transition-state theory on RPBE with r²SCAN+rVV10's prefactor predicts that a single Nb adatom at a B step (with a triangular microfacet) of Cu(111) (remark: the same calculation in r2SCAN+rVV10 missed its lab check on barriers; the adatom is metastable, as it's lower once it enters or rearranges the surface; functionals disagree on its spin) has a k_edge per path for hopping along the step foot (T = 25 °C) of 1e+09 s⁻¹, a k_edge per path for hopping along the step foot (T = 100 °C) of 4.7e+09 s⁻¹, a k_edge per path for hopping along the step foot (T = 250 °C) of 2.7e+10 s⁻¹ and a k_edge per path for hopping along the step foot (T = 400 °C) of 6.9e+10 s⁻¹.

r²SCAN molecular dynamics predicts that the recoil ejection of Br from the surface of amorphous HfO2 loaded with 0.8 nm⁻² HBr, starting from the bare surface (single trajectory, topmost Br bonded to 1 surface Hf atom and given 5.534 eV of kinetic energy along the outward normal, 1.19 nm² supercell, T = 0 K) (remark: the fragment may still share charge with the slab where its flight was stopped; a learned potential made the glass) has a force pulling the Br atom back toward the surface at 14.8 fs of 1.87 eV/Å, a force pulling the Br atom back toward the surface at 29.8 fs of 1.74 eV/Å, a force pulling the Br atom back toward the surface at 47.8 fs of 1.38 eV/Å, a force pulling the Br atom back toward the surface at 65.8 fs of 1.05 eV/Å, a force pulling the Br atom back toward the surface at 86.8 fs of 0.76 eV/Å and a force pulling the Br atom back toward the surface at 110.8 fs of 0.49 eV/Å.

DD-RSH-CAM gives Bi on Ga's site in Ga7AlAs8 in F-43m (an ordered alloy, on the 4a site with 4 As neighbours at a mean 2.46 Å) (remark: spin-orbit coupling matters here, and is left out) a (2+/1+) level relative to the valence band maximum of 0.47 eV, a (2+/1+) level's depth below the conduction band minimum of 1.24 eV, a (1+/0) level relative to the valence band maximum of 0.93 eV and a donor ionization energy (1+/0) of 0.78 eV.

DD-PBE0 on HSE06 geometries predicts that a nearest-neighbor La_Al–V_O pair in sapphire (Al2O3) (charge -1, spin 1/2, about C1 symmetry, nucleus: Al with 5 O at 1.82 to 2.06 Å, 2.76 Å from the atom with the most spin) has an aluminum-27 nuclear quadrupole coupling eQV_zz/h of -11.5 MHz and an integrated spin magnetization in the atom's Voronoi volume of 0.297 electrons.

HISS gives an O vacancy with added H near the interface of SiO2 on the polar faces of 4H-SiC (0.7 Å into the amorphous SiO2 from interface 2, the C face, (000-1), of 4H-SiC against SiO2) (remark: one site in one model; the same calculation in HSE06 missed its lab check) a (+1/0) charge transition level above the VBM of 4H-SiC of 1.73 eV and a (0/-1) charge transition level above the VBM of 4H-SiC of 3.14 eV.

hybrid DFT (HSE06) gives N on P's site next to interstitial H in zinc-blende InP in F-43m (charge 0, spin 1/2, about C3v symmetry, nucleus: P with 4 In at 2.55 to 2.56 Å, 6.34 Å from the atom with the most spin, mean of 3 alike) (remark: the isotropic part lacks core polarization) a ³¹P A-tensor principal component of least magnitude of 44.3 MHz, a ³¹P principal hyperfine coupling constant (intermediate in magnitude) of 45.0 MHz and a ³¹P HFC Azz (principal value of largest magnitude) of 59.5 MHz.

RPBE//r²SCAN+rVV10 predicts that the reaction 1/2 I2(g) → I(surface) on rearranged form of bare C54-TiSi2(001), after adsorbing 3.8 I per nm² (1.57 nm² supercell) (remark: not checked against measurements; a rebuilt layer, which a real surface needn't reach; r2SCAN+rVV10's magnetism here may be an artefact) has a mean reaction energy between zero coverage and this coverage of -1.47 eV and an incremental reaction energy, averaged from 0.6 per nm² up to this coverage of -1.49 eV.

G0W0@ωB97X-D3(BJ)//ωB97X-D3(BJ) predicts that gaseous Mo(PhEt)(CO) (name: carbonyl(ethylbenzene)molybdenum) (remark: not checked against measurements) has an ionisation energy of occupied level 25, counted from the highest, degenerate levels grouped of 32.9 eV.

DFT-PBEsol gives the band of the bend of OH bonded to La and Si (one mode per cell) at the reacting site after the step La-O-H* + Hf(NMe2)4 → La-O-Hf(NMe2)3* + HNMe2 (earlier: LaCp3 binds at O-H and loses Cp as CpH, then H2O replaces the grafted group's Cp with OH, releasing CpH (twice)) on α-cristobalite SiO2(101) slab bearing 4.9 single silanols (≡Si-OH) per square nanometer of surface (1.6 nm² surface cell) (remark: not checked against measurements; another conformer than in r2SCAN+rVV10; other bonds also changed, which the equation doesn't show; the product may have lower forms; rough, from few k-points) an in-plane infrared intensity Ix + Iy per cell of 29 km/mol.

DFT-PBEsol gives antipolar o-ZrO2 (Pbca) with uncompensated V_O on 3.12% of O sites (sharing the in-plane lattice of the polar phase's (001) film at -2% biaxial strain, in the orientation where its own energy is lowest, Zr32O62 computational cell) (remark: not checked against measurements) a minimum pseudocubic lattice parameter of 4.951 Å, a length of the middle pseudocubic axis of 5.149 Å and a max(apc, bpc, cpc) of 5.247 Å.

DD-PBE0 on HSE06 geometries predicts that Al on Zr's site next to W on Hf's site in HfZrO4 in Pc (polar orthorhombic phase, Hf and Zr in alternate (001) planes, charge -1, spin 1, about C1 symmetry, nucleus: Hf with 7 O at 2.05 to 2.24 Å, 3.46 Å from the atom with the most spin) (remark: hardly checked against measurements for such a metal; the isotropic part lacks core polarization) has an isotropic component of the ¹⁷⁷Hf hyperfine tensor of 7.07 MHz and a dipolar ¹⁷⁷Hf hyperfine coupling constant T (A∥ = a_iso + 2T) of 0.32 MHz.

HSE06 on r²SCAN geometries predicts that a Zn atom (bonded to 4 O; 3.21 Å from the defect) at interstitial H (charge -1; as a hydroxyl; nearest metals Zn at 2.4 Å, Zn at 2.4 Å, Zn at 2.6 Å, Zn at 2.7 Å and Zn at 3.2 Å) in amorphous Ga-Zn oxide (Ga:Zn = 1:1) (remark: such values missed their lab check; a learned potential made the glass; metals trap two of the electrons; includes a lasting rearrangement of the glass; the sign means little, as η is near 1) has a ⁶⁷Zn NQCC (C_Q) of -8.1 MHz.

r²SCAN+rVV10 predicts that oxygen vacancy (V_O) in the vicinity of the SiO2/Si(110) interface (5.0 Å into the amorphous SiO2 from interface 1, total charge 0, reaction: Si-Si + H2 → Si-H + H-Si) (remark: one path at one site in one model; not checked against measurements) has an energy of the reaction-path starting point relative to the neutral site and H2 at infinite separation of 0.01 eV, a TS energy referenced to the separated reactants, neutral site and gas-phase H2 of 2.05 eV and an energy of the final state with respect to the neutral site plus free H2 of -0.51 eV.

DFT (r2SCAN) predicts that GeTe in R3m (polar rhombohedral structure, in biaxial tension in (0001), equal strains in the plane, free along its normal) has a separation of the germanium–tellurium neighbours most extended by the load when biaxially strained by 0% of 2.817 Å, a separation of the germanium–tellurium neighbours most extended by the load when biaxially strained by 0.8% of 2.829 Å and a separation of the germanium–tellurium neighbours most extended by the load when biaxially strained by 2% of 2.846 Å.

HSE06-D3(BJ)//r²SCAN+rVV10 predicts that the reaction O-SnBr3* + H2O → O-SnBr2(OH)* + HBr (co-reactant's ligand exchange; following O-H* + SnBr4 → O-SnBr3* + HBr; the grafted Sn is bonded to three O of the surface) on amorphous InGaZnO4 with 6.9 OH groups per square nanometer (1.16 nm² supercell) (remark: r2SCAN+rVV10 missed its lab check on barriers; a lower path may exist; one patch of a glass that a learned potential made; other bonds change too; the barrier may be largely the molecule's release from another site; the saddle may be that of another motion) has an activation barrier relative to the adsorbed state of 1.70 eV, a saddle-point energy relative to the separated reactants of 0.56 eV, an Eb,rev from an intermediate state of 0.71 eV and an overall barrier height, largest energy difference between any state and a later, higher one, counting desorption of 2.14 eV.

harmonic transition-state theory on optB88-vdW//rev-vdW-DF2 gives the reaction Cu(acac)* → Cu(CH3C(O)CHC(CH2)O)* + H* on Al/Cu-terminated η2-CuAl(001) (axes b < c < a) (acac: acetylacetonate) (remark: the same calculation in rev-vdW-DF2 missed its lab check on barriers) a base-10 logarithm of the forward reaction rate constant in s⁻¹ at 200 °C of 3.5, a base-10 logarithm of the forward reaction rate constant in s⁻¹ at 300 °C of 5.2, a base-10 logarithm of the forward reaction rate constant in s⁻¹ at 400 °C of 6.4 and a log10 kb (s⁻¹ per site, unit coverages) at 300 °C of 1.8.

RPBE gives a lone Y ad-atom on Pt(111) (remark: the same calculation in r2SCAN+rVV10 missed its lab check on metal adatoms) an Eb of the adatom relative to the free atom (negative = bound) of -6.560 eV.

RPBE//rev-vdW-DF2 gives dissociation of adsorbed N2H4 into 2 adsorbed NH2 on Ir(111) at a Cl precoverage of 7.8 nm⁻² (supercell area of 1.03 nm²) (remark: the layer rearranges into a higher form than its reference, and a lower one may exist; the search may have missed a lower arrangement of the layer; the saddle is mainly another motion than the bond's breaking) an activation energy from the adsorbed reactant of 1.14 eV and an Ea of the reverse step, with the products adsorbed apart as the reference of 0.75 eV.

harmonic transition-state theory on r²SCAN+rVV10//rev-vdW-DF2 gives the dissociation of adsorbed CH3OH into adsorbed CH3O and H on CH2CHCH2-precovered Mo(321) (2.7 CH2CHCH2 per nm²) (supercell area of 1.11 nm²) (remark: the same calculation in rev-vdW-DF2 missed its lab check on clean surfaces' barriers; any barrier to entering the layer is left out) a log10 of the reactive sticking probability at 300 °C, assuming no blocking by the layer of 0.0.

LAK on r²SCAN geometries gives an O atom (bonded to 3 In; to 4 In without the defect; 2.88 Å from the defect) at an O vacancy holding one H (charge -1; as H on metal; the missing O was bonded to 4 In; nearest metals In at 1.7 Å, In at 2.4 Å, In at 2.4 Å, In at 2.8 Å and Zn at 3.4 Å) in amorphous indium zinc oxide with an atomic In:Zn ratio of 5:1 (remark: such values missed their lab check; a learned potential made the glass; metals trap two of the electrons, and in HSE06 such forms are almost never as stable as charge +1; the sign means little, as η is near 1) a C_Q (e²qQ/h) of ¹⁷O of -4.12 MHz.

DD-PBE0 on HSE06 geometries predicts that Cd on Ga's site next to Cd on Ga's site in wurtzite GaN in P63mc (charge +1, spin 3/2, about C1 symmetry, nucleus: Cd with 4 N at 2.12 to 2.23 Å, part of the defect, 2.17 Å from the atom with the most spin) (remark: the isotropic part lacks core polarization) has an isotropic part of the hyperfine interaction with cadmium-111 of 221 MHz and an axial part (A∥ − a_iso)/2 of the cadmium-111 hyperfine interaction of 10.3 MHz.

PBEsol ΔSCF on HSE06 geometries predicts that an O atom (bonded to 2 Si at 1.65 Å with an angle of 143°; 1.7 Å from the defect's centre; at the interface) at a Si dangling bond (backed by two Si and one O) (charge 0; spin moment 1 μB; 0.6 Å into the Si from the interface) in a stack of HfSiO4/Si(001) (remark: atoms' shifts narrowly missed their lab check; one small model of the interface) has a ΔEB^initial(O 1s) vs. the same atom without the defect of 0.08 eV and a final-state relaxation contribution to the O 1s BE shift vs. the same atom with no defect of -0.17 eV.

r²SCAN+rVV10//rev-vdW-DF2 predicts that the reaction Ni(tmeda)(CH3)Cl* + H* → Ni(tmeda)Cl* + CH4* on Al-terminated Ni2Al3(10-11) (tmeda: tetramethylethylenediamine) (remark: this method puts whole depositions too far uphill; a bond is so stretched that an adsorbate may be little more than its pieces) has a ΔE of reaction with adsorbates at infinite separation of -0.31 eV.

DFT-PBEsol predicts that the band of the antisymmetric Mo-O stretch of O bonded to Mo and Ru (one mode per cell) at the reacting site before the step MoO2Cl* → MoO2* + Cl* (earlier: MoO2Cl2 dissociates at its bond to Cl) on bare Ru(0001) (1.0 nm² cell) (remark: not checked against measurements) has an IR intensity per cell from the dynamic dipole normal to the surface of 0.0 km/mol.

r²SCAN+rVV10 predicts that monolayer HfS2 on a polar monolayer of CuInP2Se6 (√3×√3 on 1×1 cells, rotated by 30°, the polar layer strained to fit, the polar layer's dipole towards HfS2, which lies on its side with the Cu) (remark: not checked against measurements) has a VBM vs. top-side vacuum level at Γ (supercell, folded BZ) of -5.544 eV, a layer-projected weight of the valence band maximum (VBM) on layer 1 from the bottom of 100 %, a layer-projected weight of the valence band maximum (VBM) on layer 2 from the bottom of 0.00 %, a CBM relative to the vacuum level above, at M of the folded supercell Brillouin zone of -5.118 eV, a contribution of layer 1 from the bottom to the conduction band minimum of 1 % and a contribution of layer 2 from the bottom to the conduction band minimum of 99 %.

ωB97M-V//ωB97X-D3(BJ) gives the reaction of Ti(OH)2F2 with H2O to form Ti(OH)3F and HF in the gas phase (remark: this method missed its lab check on transition metals' reaction enthalpies) a ΔH of reaction at 298 K of 46.0 kJ mol⁻¹, a Gibbs free energy of the products relative to the reactants at 100 °C and 1 bar of 53.3 kJ mol⁻¹, a Gibbs free energy of the products relative to the reactants at 200 °C and 1 bar of 54.7 kJ mol⁻¹, a Gibbs free energy of the products relative to the reactants at 300 °C and 1 bar of 55.8 kJ mol⁻¹ and a Gibbs free energy of the products relative to the reactants at 400 °C and 1 bar of 56.7 kJ mol⁻¹.

harmonic transition-state theory on optB88-vdW//rev-vdW-DF2 gives the reaction Rh(acac)(cod)* → Rh(acac)* + cod* on Rh(111) precovered with 5.1 O per nm² (1.57 nm² cell, acac: acetylacetonate, cod: 1,5-cyclooctadiene) (remark: the same calculation in rev-vdW-DF2 missed its lab check on clean surfaces' barriers; the barrier may be far too high, as the path may not begin at the reactant's lowest pose; any barrier to entering the layer is left out; only an estimate, as no saddle converged; may be too fast, as any rise to the separated fragments isn't counted) a log10 of the reactive sticking probability at 300 °C, assuming no blocking by the layer of -5.1.

DD-PBE0 on HSE06 geometries predicts that Hf on Al's site next to Zn on Al's site in wurtzite AlN in P63mc (charge -1, spin 1/2, about Cs symmetry, nucleus: Al with 4 N at 1.87 to 1.90 Å, 5.28 Å from the atom with the most spin) has an aluminum-27 nuclear quadrupole coupling eQV_zz/h of 2.01 MHz and an integrated spin magnetization in the atom's Voronoi volume of 0.008 electrons.

HSE06 on r²SCAN+rVV10 geometries gives Gd-doped, O-deficient tetragonal HfO2 (P42/nmc) with Gd on 12.5% of cation sites and compensating vacancies on 3.12% of O sites (polar-phase (001) in-plane lattice, ε∥ = 0%, this phase in its lowest-energy epitaxial orientation, single quasirandom Hf28Gd4O62 supercell) (remark: not checked against measurements; the tetragonal cell is distorted, and is tetragonal only on average; 4f levels left out) an E_HOMO − E_HOMO(polar Pca2_1 film), anion-aligned of -0.02 eV and a CBM relative to the polar Pca21 film's CBM, anion-aligned of 0.53 eV.

optB88-vdW//rev-vdW-DF2 predicts that the reaction HfH(cyclo[CCHCHCHCH])CpCl* → HfH(cyclo[CCHCHCHCH])(Cp)* + Cl* on Hf/N-terminated HfN(100) (remark: the same calculation in rev-vdW-DF2 missed its lab check) has an activation energy from the adsorbed reactant of 0.25 eV.

r²SCAN+rVV10 predicts that a slab model of the tetragonal ZrO2 (101) surface (P42/nmc, free-standing, 6 cation layers) (bare, 1 Ta_Zr + 1 N_O per 45 Å² cell in the first subsurface cation layer, hkl on a = 3.6, b = 3.6, c = 5.2 Å) (remark: not checked against measurements) has a ⟨ECoN⟩ of Ta of 6.1, an average Ta bond length of 2.032 Å, a mean Bader charge qB of tantalum of 2.92 e, a ⟨N_cat⟩ of N of 4, an average N bond length of 2.140 Å and a mean Bader charge qB of nitrogen of -1.62 e.

DFT (r2SCAN) gives TiO2 in I41/amd (anatase, uniaxial-stress tensile loading along [001]) a dilatation at 15% applied strain in tension of 5.1 %.